added bromine atom in amorphous Ta2N, in one cell, at the highest saddle of the easiest endless path, with nearby atoms Ta 2.47, Ta 2.51, Ta 2.52, Ta 2.56, Ta 2.58, Ta 2.76 Å away, without zero-point energy by DFT-r2SCAN (remark: not checked against measurements; for H in metallic glasses such barriers are mostly above the measured ones; a learned potential made the glass) => activation energy of permeation (per atom, from Br2 gas) 4.50 eV
reaction Ir(EtCp)(CO)2* → Ir(cyclo[C(CHCH3)CHCHCHCH])(CO)2* + H* on Ir(111) precovered with 7.4 O per nm², 1.61 nm² surface supercell by harmonic transition-state theory on optB88-vdW//rev-vdW-DF2 (remark: the same calculation in rev-vdW-DF2 missed its lab check on clean surfaces' barriers; may be too fast, as any rise to the separated fragments isn't counted) => log10 of the forward rate constant in s⁻¹ (200 °C) 4.0, log10 of the forward rate constant in s⁻¹ (300 °C) 5.5, log10 of the forward rate constant in s⁻¹ (400 °C) 6.6, log10 of the reaction probability per collision from the gas (300 °C, if the layer doesn't block it) 0.0
Pd monomer at a close-packed step on Cu(100) by r²SCAN+rVV10 (remark: this method missed its lab check on barriers) => hopping barrier on the upper terrace 0.740 eV, hopping barrier along the step's foot 0.389 eV, barrier for descending the step by a hop, from its upper edge 1.221 eV, Ehrlich-Schwoebel barrier by a hop (descent saddle less terrace saddle) 0.479 eV, barrier for descending the step by exchange, from its upper edge 0.650 eV, Ehrlich-Schwoebel barrier by exchange (descent saddle less terrace saddle) -0.092 eV
Mn at the coincidence interface of Ir(111) with O-terminated α-quartz SiO2(0001), one solute atom per 0.83 nm², matched at 13:4 surface cells, rotated by 13.9°, SiO2 strained by -0.4% and -0.4% by DFT-r2SCAN (remark: not checked against measurements; an idealized interface, with no sites tried inside the SiO2; the partner has distorted) => segregation energy from a substitutional site in bulk Ir (negative if bound) (most stable site) -1.82 eV
GaAlSb2 (P-4m2), Li on Ga's site, an ordered alloy, in the growth that favours it most, with chemical potentials relative to the elements of -1.01 eV for Li and -0.41 eV for Ga by r²SCAN+rVV10 with HSE06 band edges (remark: not checked against measurements) => formation energy with Fermi level at valence band top (charge -2) 2.27 eV, formation energy with Fermi level in mid gap 1.18 eV
a-Ga-Zn-O (cation ratio Ga:Zn = 1:1), Ga atom (bonded to 4 O at 1.82 to 1.88 Å) (the highest in coupling of 3 such), undefected host, quenched structure no. 4 by LAK on r²SCAN geometries (remark: such values missed their lab check; a learned potential made the glass) => quadrupole coupling C_Q of ⁷¹Ga 13.4 MHz
perovskite compound PbTiO3, pseudomorphic (110) layer, equibiaxial strain +2%, crystal symmetry P1, pseudocubic axis convention a ≤ b by DFT (LDA) (remark: the same calculation in r2SCAN+rVV10 missed its lab check; the cell is polar, so this may be a frozen ferroelectric's response; one mode may be slightly unstable; r2SCAN+rVV10 missed a lab check of how strain shifts anatase's soft mode) => soft-mode frequency along a 40 cm-1, soft-mode frequency along b 40 cm-1, soft-mode frequency along c 40 cm-1, soft-mode share of the ionic permittivity along a 0.47, soft-mode share of the ionic permittivity along b 0.69, soft-mode share of the ionic permittivity along c 0.89
a free-standing (100) film of 6 cation layers cut from polar orthorhombic (Pca21) Hf0.5Zr0.5O2, polar axis c, Hf and Zr in alternate planes, 1×2 cell, bare, doped with 1 Ca for Hf and 1 O vacancy per 51 Å² cell, dopants in the middle layers by r²SCAN+rVV10 (remark: not checked against measurements; the doped film is only metastable) => mean effective coordination number of Ca 6.1, mean bond length of Ca 2.280 Å, mean Bader charge of Ca 1.58 e, shortest distance from Ca to O vacancy 2.26 Å, mean change in the bond vectors far from the dopants 0.09 Å